Relaxed structures from a DFT study of the reaction O-H* + Ga(NEt2)3 → O-Ga(NEt2)2* + HNEt2 (first ligand exchange) on hydroxylated β-Ga2O3(010), with 5.8 terminal OH and 5.8 bridging OH per nm²

They can include metastable forms and reference structures, such as a clean host or a free molecule. Learned potentials proposed many of the starting structures, and made any amorphous part.

A slab (Ga48H32O88), relaxed in r2SCAN+rVV10 with the first 64 atoms held:
168
Lattice="11.595 0 0 -2.9132 11.8541 0 0 0 32.5" pbc="T T F"
H 0.086 2.013 6
H 5.876 2.017 6.003
H 3.481 5.823 6.08
H 9.279 5.826 6.08
H 0.776 6.104 6.14
H 6.575 6.106 6.142
H 3.143 9.469 6.338
H 8.938 9.467 6.337
O 2.661 6.245 6.366
O 8.458 6.245 6.366
O -0.102 5.953 6.536
O 5.697 5.956 6.537
O 2.764 10.25 6.752
O 8.56 10.249 6.751
O -0.211 1.915 6.909
O 5.583 1.913 6.912
H -0.789 7.461 7.335
H 5.008 7.463 7.335
H 4.661 0.448 7.402
H 10.461 0.448 7.402
H -1.98 11.414 7.382
H 3.818 11.414 7.382
H 4.384 3.201 7.571
H 10.173 3.206 7.567
Ga 0.117 4.928 8.009
Ga 5.914 4.929 8.009
Ga 2.827 6.977 7.999
Ga 8.624 6.977 8
O 1.466 0.061 8.066
O 7.263 0.061 8.067
O -1.32 7.886 8.054
O 4.477 7.888 8.054
O 1.3 11.826 8.139
O 7.098 11.827 8.137
O 1.547 3.789 8.156
O 7.344 3.789 8.156
O 4.306 3.982 8.152
O 10.102 3.982 8.155
O 1.374 8.075 8.207
O 7.172 8.075 8.207
Ga 1.709 9.922 8.244
Ga 7.506 9.922 8.244
Ga 1.116 1.959 8.26
Ga 6.912 1.959 8.261
Ga 2.921 4.041 9.534
Ga 8.717 4.042 9.535
Ga 4.236 1.048 9.645
Ga 10.034 1.049 9.644
O 2.686 2.036 9.598
O 8.483 2.036 9.598
O 0.06 5.902 9.586
O 5.857 5.903 9.587
O 2.857 5.961 9.554
O 8.654 5.961 9.555
Ga -0.029 7.827 9.558
Ga 5.768 7.827 9.558
O 0.17 9.835 9.603
O 5.967 9.835 9.604
Ga -1.381 10.825 9.586
Ga 4.416 10.825 9.586
O 2.834 9.941 9.747
O 8.632 9.941 9.747
O 0.026 1.931 9.768
O 5.823 1.93 9.769
O 4.15 3.978 11.047
O 9.947 3.978 11.047
O -1.294 7.88 11.039
O 4.504 7.88 11.039
O 1.542 3.847 11.133
O 7.339 3.847 11.133
Ga -0.035 4.837 11.068
Ga 5.762 4.838 11.068
Ga 2.897 7.002 11.073
Ga 8.694 7.003 11.074
O 1.33 8.014 11.139
O 7.128 8.015 11.139
O 4.275 0.048 11.189
O 10.073 0.048 11.188
Ga 1.33 1.868 11.22
Ga 7.127 1.868 11.221
Ga 1.55 9.992 11.213
Ga 7.347 9.993 11.213
O -1.402 11.813 11.157
O 4.396 11.813 11.158
Ga 2.984 4.041 12.561
Ga 8.781 4.042 12.561
O 0.048 5.903 12.568
O 5.846 5.903 12.568
O 2.814 5.959 12.592
O 8.611 5.959 12.592
Ga -0.127 7.819 12.564
Ga 5.67 7.819 12.564
O 0.09 9.799 12.648
O 5.888 9.8 12.648
Ga 4.354 1.064 12.733
Ga 10.151 1.064 12.732
O 0.173 1.923 12.743
O 5.97 1.922 12.743
O 2.776 2.06 12.659
O 8.574 2.06 12.659
O 2.707 9.941 12.747
O 8.504 9.941 12.747
Ga -1.478 10.813 12.714
Ga 4.319 10.813 12.715
O 4.293 4.008 14
O 10.09 4.008 14
O -1.416 7.843 14.019
O 4.382 7.843 14.019
Ga 0.083 4.893 14.086
Ga 5.88 4.893 14.086
Ga 2.798 6.956 14.137
Ga 8.596 6.955 14.138
O 1.638 3.91 14.17
O 7.436 3.91 14.169
O 1.244 7.944 14.162
O 7.042 7.943 14.162
Ga 1.442 9.958 14.233
Ga 7.24 9.958 14.232
O 4.263 0.032 14.253
O 10.06 0.032 14.253
Ga 1.41 1.896 14.259
Ga 7.207 1.896 14.26
O -1.437 11.827 14.265
O 4.36 11.828 14.266
Ga 3.212 3.994 15.514
Ga 9.01 3.994 15.515
Ga -0.3 7.848 15.529
Ga 5.498 7.848 15.529
O 0.02 1.967 15.642
O 5.817 1.967 15.643
O 2.781 2.166 15.635
O 8.579 2.166 15.635
O 0.108 5.951 15.609
O 5.905 5.951 15.61
O 0.038 9.694 15.583
O 5.836 9.694 15.583
O 2.858 5.888 15.677
O 8.656 5.887 15.677
O 2.736 9.89 15.743
O 8.534 9.89 15.742
Ga 4.208 1.023 15.819
Ga 10.005 1.023 15.819
Ga -1.409 10.798 15.809
Ga 4.389 10.798 15.81
H -0.041 2.747 16.224
H 5.756 2.747 16.226
H -0.347 5.464 16.336
H 5.449 5.464 16.337
H 3.391 6.397 16.358
H 9.189 6.397 16.359
H 2.203 10.31 16.461
H 8 10.31 16.46
O 4.535 4.043 16.868
O 10.334 4.043 16.867
O -1.357 7.515 17.02
O 4.441 7.516 17.02
O 1.519 11.845 17.283
O 7.317 11.845 17.283
H -1.747 8.295 17.424
H 4.051 8.296 17.425
O -1.243 11.531 17.442
O 4.555 11.531 17.442
H 0.846 0.089 17.73
H 6.644 0.089 17.731
H 0.644 11.689 17.683
H 6.442 11.689 17.682
H 4.233 4.024 17.78
H 10.033 4.02 17.779

A molecule (C12GaH30N3), relaxed in r2SCAN+rVV10:
46
C12GaH30N3
Ga -0.114 0.025 0.078
C 1.033 0.832 3.533
C -0.293 0.867 2.777
N -0.484 -0.239 1.855
C -0.641 -1.53 2.497
C -1.379 -2.533 1.626
H 1.125 -0.071 4.139
H 1.124 1.693 4.2
H 1.87 0.853 2.83
H -0.355 1.803 2.214
H -1.12 0.879 3.505
H 0.32 -1.968 2.814
H -1.214 -1.375 3.423
H -1.499 -3.482 2.151
H -2.37 -2.153 1.366
H -0.837 -2.726 0.699
C 1.387 2.148 -1.78
C -0.107 2.382 -1.641
N -0.678 1.658 -0.524
C -1.959 2.171 -0.066
C -3.104 1.975 -1.057
H 1.792 2.719 -2.616
H 1.907 2.45 -0.868
H 1.607 1.094 -1.96
H -0.288 3.455 -1.477
H -0.597 2.143 -2.6
H -2.214 1.674 0.873
H -1.858 3.245 0.159
H -2.91 2.487 -2.001
H -4.038 2.37 -0.651
H -3.244 0.913 -1.271
C 3.177 -1.667 -0.44
C 1.737 -2.093 -0.166
N 0.736 -1.297 -0.854
C 0.717 -1.467 -2.293
C -0.61 -1.061 -2.908
H 3.42 -1.744 -1.502
H 3.88 -2.298 0.109
H 3.333 -0.63 -0.132
H 1.615 -3.151 -0.449
H 1.549 -2.034 0.91
H 1.53 -0.918 -2.797
H 0.902 -2.53 -2.508
H -1.425 -1.653 -2.486
H -0.597 -1.209 -3.989
H -0.827 -0.008 -2.72

A slab (C12Ga49H62N3O88), relaxed in r2SCAN+rVV10 with the first 64 atoms held:
214
Lattice="11.595 0 0 -2.9132 11.8541 0 0 0 32.5" pbc="T T F"
H 0.086 2.013 6
H 5.876 2.017 6.003
H 3.481 5.823 6.08
H 9.279 5.826 6.08
H 0.776 6.104 6.14
H 6.575 6.106 6.142
H 3.143 9.469 6.338
H 8.938 9.467 6.337
O 2.661 6.245 6.366
O 8.458 6.245 6.366
O -0.102 5.953 6.536
O 5.697 5.956 6.537
O 2.764 10.25 6.752
O 8.56 10.249 6.751
O -0.211 1.915 6.909
O 5.583 1.913 6.912
H -0.789 7.461 7.335
H 5.008 7.463 7.335
H 4.661 0.448 7.402
H 10.461 0.448 7.402
H -1.98 11.414 7.382
H 3.818 11.414 7.382
H 4.384 3.201 7.571
H 10.173 3.206 7.567
Ga 0.117 4.928 8.009
Ga 5.914 4.929 8.009
Ga 2.827 6.977 7.999
Ga 8.624 6.977 8
O 1.466 0.061 8.066
O 7.263 0.061 8.067
O -1.32 7.886 8.054
O 4.477 7.888 8.054
O 1.3 11.826 8.139
O 7.098 11.827 8.137
O 1.547 3.789 8.156
O 7.344 3.789 8.156
O 4.306 3.982 8.152
O 10.102 3.982 8.155
O 1.374 8.075 8.207
O 7.172 8.075 8.207
Ga 1.709 9.922 8.244
Ga 7.506 9.922 8.244
Ga 1.116 1.959 8.26
Ga 6.912 1.959 8.261
Ga 2.921 4.041 9.534
Ga 8.717 4.042 9.535
Ga 4.236 1.048 9.645
Ga 10.034 1.049 9.644
O 2.686 2.036 9.598
O 8.483 2.036 9.598
O 0.06 5.902 9.586
O 5.857 5.903 9.587
O 2.857 5.961 9.554
O 8.654 5.961 9.555
Ga -0.029 7.827 9.558
Ga 5.768 7.827 9.558
O 0.17 9.835 9.603
O 5.967 9.835 9.604
Ga -1.381 10.825 9.586
Ga 4.416 10.825 9.586
O 2.834 9.941 9.747
O 8.632 9.941 9.747
O 0.026 1.931 9.768
O 5.823 1.93 9.769
O 4.148 3.979 11.045
O 9.948 3.979 11.048
O -1.292 7.881 11.043
O 4.506 7.881 11.04
O 1.541 3.849 11.131
O 7.338 3.847 11.134
Ga -0.036 4.84 11.071
Ga 5.76 4.837 11.07
Ga 2.899 7.003 11.073
Ga 8.695 7.003 11.074
O 1.331 8.016 11.142
O 7.128 8.013 11.135
O 4.275 0.045 11.189
O 10.074 0.048 11.186
Ga 1.331 1.871 11.216
Ga 7.129 1.867 11.22
Ga 1.552 9.99 11.213
Ga 7.345 9.991 11.209
O -1.401 11.815 11.154
O 4.394 11.81 11.162
Ga 2.981 4.047 12.562
Ga 8.782 4.045 12.562
O 0.046 5.903 12.573
O 5.852 5.899 12.569
O 2.813 5.966 12.592
O 8.62 5.964 12.596
Ga -0.127 7.817 12.569
Ga 5.675 7.814 12.566
O 5.889 9.8 12.641
Ga 4.352 1.062 12.731
Ga 10.15 1.067 12.728
O 0.173 1.924 12.74
O 5.97 1.914 12.745
O 2.776 2.055 12.652
O 8.572 2.06 12.653
O 0.092 9.801 12.655
O 8.507 9.932 12.737
Ga -1.481 10.811 12.704
Ga 4.323 10.812 12.723
O 2.706 9.945 12.751
O 4.292 4.006 13.985
O 10.084 4.008 14.005
O 4.391 7.841 14.02
O -1.403 7.852 14.035
Ga 0.08 4.887 14.091
Ga 5.875 4.897 14.095
Ga 2.808 6.958 14.141
Ga 8.604 6.964 14.141
O 10.074 0.027 14.242
Ga 1.414 1.904 14.246
O 1.642 3.92 14.159
O 7.432 3.909 14.176
O 1.249 7.941 14.172
O 7.044 7.938 14.151
Ga 1.444 9.956 14.229
Ga 7.237 9.952 14.22
O 4.268 0.031 14.268
Ga 7.211 1.893 14.256
O -1.435 11.824 14.257
O 4.35 11.824 14.28
Ga 3.233 4.001 15.526
Ga 8.99 3.986 15.514
Ga -0.28 7.839 15.543
Ga 5.503 7.853 15.536
O 0.035 1.98 15.64
O 8.599 2.14 15.601
O 2.775 2.167 15.604
O 0.105 5.934 15.622
O 5.894 5.951 15.618
O 0.073 9.699 15.607
O 5.843 9.696 15.559
O 5.844 1.982 15.664
O 2.866 5.897 15.682
O 8.651 5.894 15.676
O 2.77 9.886 15.716
O 8.541 9.863 15.719
Ga 10.034 1.016 15.811
Ga 4.233 1.075 15.782
Ga -1.413 10.767 15.776
Ga 4.412 10.821 15.839
H 5.658 2.832 16.143
H -0.008 2.745 16.239
H -0.357 5.461 16.353
H 5.46 5.454 16.355
H 3.379 6.391 16.381
H 9.175 6.387 16.367
H 8.018 10.299 16.438
H 2.248 10.021 16.522
O 4.562 4 16.833
O 10.265 4.034 16.895
O -1.322 7.522 17.04
O 4.469 7.548 17.043
O 7.385 11.829 17.263
O 4.254 0.284 17.438
O -1.243 11.458 17.435
H -1.646 8.304 17.495
H 4.209 8.332 17.535
O 4.704 11.38 17.502
H 6.496 11.595 17.612
H 0.412 11.836 17.623
H 4.274 3.559 17.709
H -2.07 11.852 17.747
H 9.916 4.02 17.791
H 1.984 4.449 17.826
H 7.086 0.193 18.02
H 8.065 2.207 18.022
H 2.14 1.919 18.146
H 6.535 3.049 18.079
H 0.694 9.654 18.278
H 0.52 3.683 18.45
C 7.268 2.535 18.707
C 1.562 3.908 18.68
C 2.309 2.613 18.972
H 1.658 8.337 18.985
N 3.765 2.773 19.115
H 8.149 4.459 19.114
Ga 4.74 1.133 19.242
C 1.077 9.237 19.213
N 6.612 1.364 19.303
H 2.838 10.459 19.367
H 1.569 4.599 19.525
C 7.874 3.557 19.671
H 5.671 11.184 19.742
H 9.318 0.93 19.781
H 0.214 8.923 19.803
H 1.852 2.153 19.861
H 3.71 4.721 19.909
C 1.94 10.256 19.963
C 4.152 3.746 20.144
H 5.231 3.885 20.064
H 8.769 3.177 20.167
C 8.645 0.255 20.315
N 1.299 11.529 20.252
C 7.263 0.867 20.523
H 7.177 3.868 20.45
H -0.724 10.932 20.523
H 2.304 9.783 20.889
H 6.603 0.121 20.971
C 0.088 11.467 21.046
H 2.641 0.636 21.187
H 9.099 0.033 21.284
H 7.345 1.672 21.267
C 3.802 3.353 21.575
H 2.725 3.238 21.713
H 4.278 2.404 21.843
H 4.146 4.112 22.281
H 0.553 9.779 22.345
C 0.289 10.835 22.421
H -0.628 10.902 23.011
H 1.089 11.345 22.962

A slab (C12Ga49H62N3O88), relaxed in r2SCAN+rVV10 with the first 64 atoms held:
214
Lattice="11.595 0 0 -2.9132 11.8541 0 0 0 32.5" pbc="T T F"
H 0.086 2.013 6
H 5.876 2.017 6.003
H 3.481 5.823 6.08
H 9.279 5.826 6.08
H 0.776 6.104 6.14
H 6.575 6.106 6.142
H 3.143 9.469 6.338
H 8.938 9.467 6.337
O 2.661 6.245 6.366
O 8.458 6.245 6.366
O -0.102 5.953 6.536
O 5.697 5.956 6.537
O 2.764 10.25 6.752
O 8.56 10.249 6.751
O -0.211 1.915 6.909
O 5.583 1.913 6.912
H -0.789 7.461 7.335
H 5.008 7.463 7.335
H 4.661 0.448 7.402
H 10.461 0.448 7.402
H -1.98 11.414 7.382
H 3.818 11.414 7.382
H 4.384 3.201 7.571
H 10.173 3.206 7.567
Ga 0.117 4.928 8.009
Ga 5.914 4.929 8.009
Ga 2.827 6.977 7.999
Ga 8.624 6.977 8
O 1.466 0.061 8.066
O 7.263 0.061 8.067
O -1.32 7.886 8.054
O 4.477 7.888 8.054
O 1.3 11.826 8.139
O 7.098 11.827 8.137
O 1.547 3.789 8.156
O 7.344 3.789 8.156
O 4.306 3.982 8.152
O 10.102 3.982 8.155
O 1.374 8.075 8.207
O 7.172 8.075 8.207
Ga 1.709 9.922 8.244
Ga 7.506 9.922 8.244
Ga 1.116 1.959 8.26
Ga 6.912 1.959 8.261
Ga 2.921 4.041 9.534
Ga 8.717 4.042 9.535
Ga 4.236 1.048 9.645
Ga 10.034 1.049 9.644
O 2.686 2.036 9.598
O 8.483 2.036 9.598
O 0.06 5.902 9.586
O 5.857 5.903 9.587
O 2.857 5.961 9.554
O 8.654 5.961 9.555
Ga -0.029 7.827 9.558
Ga 5.768 7.827 9.558
O 0.17 9.835 9.603
O 5.967 9.835 9.604
Ga -1.381 10.825 9.586
Ga 4.416 10.825 9.586
O 2.834 9.941 9.747
O 8.632 9.941 9.747
O 0.026 1.931 9.768
O 5.823 1.93 9.769
O 4.15 3.981 11.047
O 9.946 3.982 11.046
O -1.293 7.885 11.042
O 4.505 7.876 11.043
O 7.338 3.848 11.137
O 1.543 3.851 11.13
Ga -0.035 4.838 11.067
Ga 5.762 4.84 11.073
Ga 2.897 7 11.076
Ga 8.695 7.003 11.076
O 1.333 8.018 11.141
O 7.124 8.009 11.137
O -1.4 11.815 11.148
O 4.278 0.047 11.192
O 10.073 0.044 11.185
Ga 1.334 1.872 11.211
Ga 7.127 1.867 11.223
Ga 1.555 9.992 11.214
Ga 7.341 9.987 11.207
O 4.395 11.811 11.163
O 2.78 2.055 12.64
Ga 2.988 4.045 12.566
Ga 8.782 4.048 12.562
O 0.052 5.912 12.562
O 5.854 5.895 12.579
O 2.816 5.964 12.598
O 8.62 5.968 12.601
Ga -0.125 7.822 12.566
Ga 5.67 7.807 12.571
O 5.885 9.794 12.648
Ga 4.354 1.061 12.738
Ga 10.152 1.064 12.725
O 0.172 1.924 12.729
O 8.575 2.06 12.652
O 0.095 9.8 12.653
O 8.503 9.917 12.733
Ga -1.487 10.797 12.684
Ga 4.325 10.818 12.728
O 5.973 1.916 12.755
O 2.709 9.95 12.754
O 4.297 4.003 13.997
O 10.1 4.016 13.986
O 4.392 7.835 14.028
O -1.404 7.857 14.036
Ga 0.094 4.897 14.077
Ga 5.88 4.89 14.105
Ga 2.807 6.952 14.15
O 10.075 0.015 14.235
Ga 1.415 1.893 14.229
O 1.644 3.916 14.152
O 7.443 3.91 14.182
Ga 8.607 6.961 14.151
O 7.04 7.93 14.169
O 1.258 7.953 14.172
Ga 7.226 9.942 14.218
Ga 1.451 9.961 14.233
O -1.436 11.813 14.226
O 4.281 0.033 14.279
Ga 7.224 1.901 14.26
O 4.359 11.832 14.283
Ga 3.217 3.989 15.527
Ga 9.042 3.988 15.515
Ga -0.274 7.846 15.54
Ga 5.494 7.854 15.549
O 0.053 1.96 15.628
O 2.792 2.149 15.554
O 8.635 2.15 15.587
O 5.896 5.941 15.634
O 0.127 5.956 15.596
O 0.073 9.705 15.613
O 5.833 9.701 15.58
O 5.874 1.963 15.707
O 2.868 5.885 15.686
O 8.676 5.882 15.689
O 8.532 9.845 15.711
O 2.778 9.901 15.725
Ga -1.427 10.758 15.738
Ga 10.053 1.003 15.803
Ga 4.249 1.076 15.8
Ga 4.415 10.844 15.854
H -0.042 2.764 16.18
H 5.702 2.797 16.209
H -0.302 5.454 16.331
H 5.46 5.467 16.378
H 3.383 6.375 16.388
H 9.203 6.381 16.376
H 8.017 10.271 16.439
H 2.252 9.992 16.534
O 10.416 4.035 16.82
O 4.489 3.952 16.883
O -1.303 7.52 17.045
O 4.462 7.519 17.048
O 7.385 11.836 17.271
O 4.13 0.269 17.446
O -1.313 11.522 17.363
H 3.158 0.032 17.537
H -1.637 8.297 17.503
O 4.693 11.521 17.481
H 4.151 8.277 17.55
H 6.493 11.649 17.636
H 0.771 0.07 17.661
H 8.117 2.528 17.721
H 4.175 3.517 17.735
H 10.133 3.932 17.733
H 2.093 2.053 17.788
H 7.026 0.326 17.942
H 8.044 4.169 18.427
H 1.783 3.599 18.545
H 0.109 10.149 18.506
C 8.002 3.094 18.646
H 1.637 8.279 18.576
H 2.614 9.775 18.593
C 2.128 2.57 18.747
H 5.882 3.243 18.66
H 0.144 1.855 19.234
N 3.529 2.618 19.189
C 1.895 9.172 19.158
Ga 4.483 0.938 19.312
C 6.65 2.78 19.276
H 8.842 2.856 19.304
H 4.66 5.204 19.298
H 2.904 5.319 19.346
N 6.354 1.351 19.41
C 0.636 9.996 19.449
C 1.137 1.896 19.696
H 4.473 10.611 19.779
H 1.457 0.873 19.911
C 3.782 5.008 19.917
H 2.401 8.842 20.068
H -0.044 9.386 20.061
N 0.835 11.265 20.129
H 8.268 1.019 20.18
H 6.606 3.281 20.257
C 3.7 3.54 20.325
C 7.229 0.798 20.454
H 1.034 2.43 20.642
C 4.211 11.16 20.684
H 3.838 5.646 20.802
H 4.609 3.273 20.869
H 3.209 10.866 20.985
H 2.884 3.422 21.051
H 7.057 1.329 21.408
H 4.906 10.868 21.474
C 0.745 11.149 21.569
H -0.254 10.773 21.848
H 3.156 1.359 21.962
H 1.459 10.406 21.971
H 4.892 1.011 22.057
C 3.893 0.617 22.274
H 3.819 0.501 23.356

A slab (C12Ga49H62N3O88), relaxed in r2SCAN+rVV10 with the first 64 atoms held:
214
Lattice="11.595 0 0 -2.9132 11.8541 0 0 0 32.5" pbc="T T F"
H 0.086 2.013 6
H 5.876 2.017 6.003
H 3.481 5.823 6.08
H 9.279 5.826 6.08
H 0.776 6.104 6.14
H 6.575 6.106 6.142
H 3.143 9.469 6.338
H 8.938 9.467 6.337
O 2.661 6.245 6.366
O 8.458 6.245 6.366
O -0.102 5.953 6.536
O 5.697 5.956 6.537
O 2.764 10.25 6.752
O 8.56 10.249 6.751
O -0.211 1.915 6.909
O 5.583 1.913 6.912
H -0.789 7.461 7.335
H 5.008 7.463 7.335
H 4.661 0.448 7.402
H 10.461 0.448 7.402
H -1.98 11.414 7.382
H 3.818 11.414 7.382
H 4.384 3.201 7.571
H 10.173 3.206 7.567
Ga 0.117 4.928 8.009
Ga 5.914 4.929 8.009
Ga 2.827 6.977 7.999
Ga 8.624 6.977 8
O 1.466 0.061 8.066
O 7.263 0.061 8.067
O -1.32 7.886 8.054
O 4.477 7.888 8.054
O 1.3 11.826 8.139
O 7.098 11.827 8.137
O 1.547 3.789 8.156
O 7.344 3.789 8.156
O 4.306 3.982 8.152
O 10.102 3.982 8.155
O 1.374 8.075 8.207
O 7.172 8.075 8.207
Ga 1.709 9.922 8.244
Ga 7.506 9.922 8.244
Ga 1.116 1.959 8.26
Ga 6.912 1.959 8.261
Ga 2.921 4.041 9.534
Ga 8.717 4.042 9.535
Ga 4.236 1.048 9.645
Ga 10.034 1.049 9.644
O 2.686 2.036 9.598
O 8.483 2.036 9.598
O 0.06 5.902 9.586
O 5.857 5.903 9.587
O 2.857 5.961 9.554
O 8.654 5.961 9.555
Ga -0.029 7.827 9.558
Ga 5.768 7.827 9.558
O 0.17 9.835 9.603
O 5.967 9.835 9.604
Ga -1.381 10.825 9.586
Ga 4.416 10.825 9.586
O 2.834 9.941 9.747
O 8.632 9.941 9.747
O 0.026 1.931 9.768
O 5.823 1.93 9.769
O 4.15 3.981 11.045
O 9.947 3.983 11.047
O -1.293 7.884 11.042
O 4.505 7.878 11.043
O 7.338 3.848 11.137
O 1.543 3.851 11.13
Ga -0.035 4.839 11.068
Ga 5.761 4.839 11.071
Ga 2.898 7 11.075
Ga 8.695 7.003 11.076
O 1.333 8.017 11.142
O 7.125 8.01 11.136
O -1.399 11.814 11.148
O 4.279 0.047 11.194
O 10.073 0.045 11.185
Ga 1.334 1.871 11.212
Ga 7.127 1.868 11.224
Ga 1.555 9.991 11.214
Ga 7.342 9.988 11.206
O 4.395 11.812 11.161
O 2.78 2.053 12.639
Ga 2.987 4.044 12.564
Ga 8.783 4.047 12.563
O 0.054 5.912 12.564
O 5.855 5.898 12.574
O 2.817 5.964 12.597
O 8.621 5.967 12.601
Ga -0.125 7.821 12.567
Ga 5.671 7.809 12.569
O 5.886 9.795 12.647
Ga 4.354 1.06 12.742
Ga 10.151 1.065 12.727
O 0.173 1.923 12.73
O 8.575 2.061 12.652
O 0.095 9.798 12.655
O 8.504 9.92 12.733
Ga -1.485 10.798 12.686
Ga 4.324 10.816 12.721
O 5.971 1.917 12.755
O 2.71 9.946 12.755
O 4.301 4.005 13.988
O 10.101 4.017 13.988
O 4.392 7.838 14.03
O -1.401 7.856 14.038
Ga 0.097 4.894 14.079
Ga 5.884 4.893 14.1
O 10.076 0.019 14.24
Ga 1.418 1.895 14.229
O 1.649 3.916 14.153
O 7.442 3.909 14.181
Ga 2.811 6.948 14.151
Ga 8.608 6.963 14.15
O 7.042 7.933 14.166
O 1.263 7.951 14.178
Ga 7.227 9.946 14.217
Ga 1.453 9.955 14.235
O -1.436 11.813 14.231
O 4.281 0.025 14.28
Ga 7.219 1.9 14.265
O 4.36 11.832 14.27
O 2.807 2.147 15.542
Ga 3.239 3.985 15.527
Ga 9.039 3.991 15.515
Ga -0.273 7.843 15.542
Ga 5.502 7.853 15.545
O 0.056 1.966 15.629
O 8.632 2.155 15.588
O 5.9 5.944 15.626
O 0.128 5.953 15.6
O 0.073 9.702 15.614
O 5.834 9.702 15.577
O 5.867 1.95 15.713
O 2.874 5.88 15.688
O 8.675 5.885 15.688
O 8.53 9.841 15.71
O 2.772 9.92 15.749
Ga -1.429 10.752 15.739
Ga 10.051 1.01 15.807
Ga 4.247 1.055 15.809
Ga 4.42 10.849 15.841
H -0.038 2.768 16.182
H 5.685 2.79 16.209
H -0.303 5.455 16.336
H 5.469 5.454 16.367
H 3.385 6.368 16.392
H 9.2 6.381 16.377
H 8.017 10.269 16.438
H 2.234 10.081 16.539
O 10.4 4.035 16.83
O 4.537 3.961 16.861
O -1.301 7.52 17.049
O 4.478 7.528 17.052
O 7.403 11.841 17.272
O -1.322 11.5 17.374
O 4.718 11.601 17.427
O 4.081 0.245 17.46
H -1.63 8.297 17.509
H 0.19 11.851 17.535
H 4.208 8.296 17.562
H 6.512 11.667 17.644
H 0.765 0.061 17.662
H 2.113 2.17 17.671
H 8.07 2.507 17.748
H 4.215 3.558 17.737
H 10.112 3.927 17.742
H 6.996 0.348 17.9
H 1.846 3.785 18.295
C 2.118 2.755 18.591
H 8.224 3.993 18.731
C 8.05 2.911 18.761
H 5.954 3.257 18.847
H 0.652 10.084 18.949
H 0.065 2.212 18.962
N 3.494 2.754 19.112
Ga 4.36 1.034 19.28
H 8.869 2.454 19.323
H 4.566 5.337 19.253
N 6.254 1.255 19.372
C 6.684 2.656 19.392
H 2.813 5.452 19.383
H 4.091 10.427 19.391
C 1.02 2.205 19.499
H -0.92 10.288 19.69
H 1.238 1.173 19.778
C 3.716 5.126 19.905
C 0.164 10.301 19.905
H 8.084 0.656 20.194
C 3.651 3.646 20.274
N 0.583 11.62 20.342
C 7.014 0.492 20.376
H 0.888 2.79 20.411
H 6.702 3.044 20.425
H 0.097 8.212 20.434
C 3.835 10.852 20.363
H 2.789 10.651 20.582
H 4.57 3.374 20.801
H 3.811 5.739 20.804
C 0.452 9.15 20.87
H 2.841 3.494 21
H 1.518 9.046 21.081
H 4.446 10.36 21.123
H 6.816 0.889 21.387
C 2.957 0.208 21.615
H 2.675 1.267 21.554
H -0.069 9.286 21.82
H -0.894 11.526 21.825
H 4.823 0.633 22.623
C 3.915 0.05 22.797
H 1.301 10.864 22.934
H 3.457 0.405 23.724
